Q: What does rev-vdW-DF2 on r2SCAN+rVV10 geometries give for the reaction Se-Se + H2 → Se-H + H-Se of one molecule with one Se-Se bond in As₂Se₃ with an amorphous structure (typical single bond, r = 2.36 Å, attacked Se (1 Se, 1 As), leaving Se (1 Se, 1 As, 97° to the bond)) (remark: barely checked against measurements; a learned potential made the glass; other bonds change too; probably about 0.2 eV too low, to judge by coupled cluster on molecules)?
A: The transition-state energy (relative to the free gas and the empty glass) is 1.33 eV and the activation barrier (from the molecule's lowest state beside the bond) is 0.75 eV.

Q: What does r2SCAN+rVV10 give for the band of the Si-Si stretch of Si bonded to three C and Si (mixed with the motion of the slab's own bonds; one mode per cell) at the reacting site after the step Si-H* + SiMe3(NMe2) → Si-SiMe3* + HNMe2 on H-terminated Si(111) (one H per surface Si atom) (lateral cell size 1.2 nm²) (remark: not checked against measurements; the product may have lower forms; less sure, as it couples to atoms that were held)?
A: The infrared intensity (per cell, field normal to the surface) is 0.5 km/mol.

Q: What does r2SCAN meta-GGA give for the substitutional-interstitial Cu-N pair (Cu on the Ir site) in Ir in Fm-3m (108-site supercell, pair separation 3.20 Å, 2 common host neighbors, N coordinated by 4 Ir)?
A: The shortest N-Ir distance is 1.91 Å.

Task: estimate the r2SCAN meta-GGA result for GaAlAs2 (P-4m2) with Si on 12.5% of the Ga sites (1.4×10²¹ cm⁻³) (ordered alloy, periodic array of neutral dopants, at the undoped r2SCAN lattice, site symmetry -42m) (remark: not checked against measurements).
Answer: mean nearest-neighbor distance of Si 2.412 Å, displacement of Si from the lattice site 0.00 Å and mean nearest-neighbor distance of the replaced atom in the undoped host 2.460 Å

Task: estimate the r2SCAN+rVV10//rev-vdW-DF2 result for the elementary step CCHCCC* → CCHCC* + C* on RuAl(110) with mixed Al/Ru termination (remark: the same calculation in rev-vdW-DF2 missed its lab check; the slab's lower magnetic state isn't used).
Answer: activation barrier from the adsorbed reactant 1.04 eV

Q: What does r2SCAN meta-GGA give for an O atom (neighbours Zn at 1.93 Å (which has 4 O), Zn at 1.95 Å (4 O), Zn at 2.17 Å (4 O), In at 2.20 Å (5 O); 2.61 Å from the defect) at an O vacancy (charge +2; the missing O was bonded to 1 In and 3 Zn; nearest metals In at 1.9 Å, Zn at 2.2 Å, Zn at 2.6 Å, Zn at 3.0 Å and Zn at 3.3 Å) in amorphous In-Zn-O with In:Zn = 1:1 (remark: not checked against measurements; a learned potential made the glass; includes a lasting rearrangement of the glass; without the cell's charged background, about 0.2 eV higher per unit of positive charge; with the core hole its sign may differ)?
A: The initial-state O 1s binding-energy shift (relative to its element's mean in the defect-free film) is 0.17 eV and the initial-state O 1s binding-energy shift (relative to the same atom without the defect) is 0.67 eV.

Q: What does rev-vdW-DF2 give for F_S in freestanding 1L WS₂ (2H phase, biaxial strain ε = −2%) (remark: such values missed their lab check)?
A: The transition level above valence band (+1/0) is 0.94 eV, the transition level below conduction band (+1/0) is 0.93 eV, the transition level relative to the vacuum level (+1/0) is -4.90 eV, the transition level above valence band (0/-1) is 1.65 eV, the transition level below conduction band (0/-1) is 0.23 eV and the transition level relative to the vacuum level (0/-1) is -4.20 eV.

Q: What does optB88-vdW//rev-vdW-DF2 give for the dissociation of adsorbed CH₃CH₂OH into adsorbed CH₃CHOH and H on C₂H₅-precovered Ru(0001) (4.9 C₂H₅ per nm²) (simulation cell of 1.02 nm² in the surface plane) (remark: the same calculation in rev-vdW-DF2 missed its lab check on clean surfaces' barriers; the layer has a lower arrangement that the search missed; the barrier may be too high, as the path starts above the reactants' lowest state; the search may have missed a lower arrangement of the layer)?
A: The activation barrier from the adsorbed reactant is 1.13 eV, the reverse activation barrier from the separately adsorbed products is 0.81 eV, the energy of the transition state relative to the gas-phase reactant is 0.43 eV and the energy of the transition state less that on the clean surface, both relative to the gas is 0.56 eV.

Q: What does HISS give for Be on Zr's site in monoclinic ZrO2 in P21/c (net spin 0 μB at charge 0 and 1 μB at charge -1, in a metastable form at charge 0) (remark: it has rearranged away from the named sites; the same atoms are lower as another defect; a lower electronic state was found; one charge is never the lowest (negative U); from an extrapolated curve; such barriers missed their lab check, and real ones can be far lower)?
A: The classical capture barrier from the configuration-coordinate curves (electron capture at charge 0) is 0.01 eV and the Marcus capture barrier (electron capture at charge 0) is 0.01 eV.

Q: What does HSE06 hybrid DFT give for nitrogen vacancy near the Si₂N₂O/Si(001) interface (1.4 Å inside amorphous Si₂N₂O from interface 1, site with 3 bonds to Si, EF set at EV of Si, exchange with N₂ molecules) (remark: one site in one model; includes a wider rearrangement of the stack; not checked against measurements)?
A: The formation energy (charge -1) is 4.32 eV.

Task: estimate the HSE06-D3(BJ)//r2SCAN+rVV10 with a ωB97M-V cluster correction result for the etch step (*O)SiF3 + SF4(g) → *OSF3 + SiF4(g) (SF4 breaking the last Si-O back bond; once the site has reacted with 1 HF) on α-quartz SiO₂(0001) surface with 9.7 geminal OH groups per nm² (periodic slab with a lateral area of 1.44 nm²) (remark: not checked against measurements).
Answer: adsorption energy before reaction (negative if bound) -0.26 eV, reaction energy (from the separated reactants to the separated products) 0.58 eV and reaction energy (from the separated reactants to the adsorbed products, before desorption) 0.56 eV

Task: estimate the RPBE//rev-vdW-DF2 result for the reaction Al(EtCp)* → Al* + (EtCp)* on Al-terminated NiAl(100) (remark: this method puts whole depositions too far uphill; an adsorbate's ring lies on the surface, and has nearly left its metal).
Answer: reaction energy (each species adsorbed separately) -1.26 eV

Q: What does r2SCAN meta-GGA give for silicon-doped Hf₀.₇₅Zr₀.₂₅O₂ in the polar Pca2_1 phase, Si on 3.12% of cation sites (fully relaxed (zero stress), one Hf₂₃Zr₈SiO₆₄ SQS realization, single ferroelectric domain, Voigt axes 1 ∥ long lattice vector and 3 ∥ P counted from fluorite) (remark: not checked against measurements)?
A: The elastic constant C44 is 84 GPa, the elastic constant C55 is 70 GPa and the elastic constant C66 is 112 GPa.

Q: What does a mean-field microkinetic model on RPBE//rev-vdW-DF2 (worse than guessing on published processes) give for plasma-free, thermal ALD of MnP-type RhSi on its own Si-terminated (011) face (indexed with b < a < c), dosing Rh(CO)2Cp before Si₂H₆ (doses: 10 Pa for 2 s then 100 Pa for 10 s, with 5 s purges) (remark: this model missed its lab check; the model has no sink for the precursor's carbon, so any that stays limits growth; no growth of RhSi; that may be false, as this functional puts deposition too far uphill)?
A: The net Si growth per cycle (100 °C) is 0.00 atoms/nm², the net Rh growth per cycle (200 °C) is 0.00 atoms/nm² and the net Si growth per cycle (200 °C) is 0.00 atoms/nm².

Task: estimate the r2SCAN+rVV10 result for the reaction Si-CH3 + HBr → Si-Br + CH4 of one molecule with one Si-CH3 bond in low-k organosilicate glass (SiCOH) with a 1:1 CH3:Si ratio (Si₂₂C₂₂O₃₃H₆₆ supercell) (one site picked for a low-lying TS, d(Si–C) = 1.84 Å, attacked Si bound to 3 O + 1 C, leaving C to 3 H + 1 Si, ∠Si–C–X = 111°, 111°, 112°) (remark: this method missed its lab check on reaction energies; the glass is a bond-switching model).
Answer: reaction energy (from the free gas and the empty glass, with the by-product removed to the gas, negative if favourable) -0.98 eV

Q: What does HSE06 hybrid DFT give for a Zr atom occupying a Sc lattice site next to a N atom occupying an O lattice site (Zr_Sc–N_O) in bixbyite Sc₂O₃ (most stable geometry for each charge state) (remark: not checked against measurements)?
A: The change in formation energy at a hydrostatic volume change of -1.5% (charge -2, Fermi level at the valence band top) is 169 meV, the change in formation energy at a hydrostatic volume change of +1.5% (charge -2, Fermi level at the valence band top) is -168 meV, the change in formation energy at -2% biaxial strain in the (001) plane in the most favourable orientation (charge -2, Fermi level at the valence band top) is 124 meV, the change in formation energy at +2% biaxial strain in the (001) plane in the most favourable orientation (charge -2, Fermi level at the valence band top) is -428 meV, the change in formation energy at -1% strain under uniaxial stress along [110] in the most favourable orientation (charge -2, Fermi level at the valence band top) is -17 meV and the change in formation energy at +1% strain under uniaxial stress along [110] in the most favourable orientation (charge -2, Fermi level at the valence band top) is -116 meV.